We ran PBEsol on HSE06 geometries on the B_Ga–Vac_Ga center in As1 Ga1 (charge 0, spin 3/2, about Cs symmetry, nucleus: As with 1 B at 2.13 Å and 2 Ga at 2.49 to 2.50 Å, with the most spin) (remark: the ground state is unsure; not a gapped ground state in this method; the isotropic part lacks core polarization; in a test radical the isotropic part was over 25% off the all-electron value) and found that its ⁷⁵As isotropic hyperfine coupling constant a_iso is 58.9 MHz and its ⁷⁵As anisotropic hyperfine constant b (A∥ = a + 2b) is 43.7 MHz.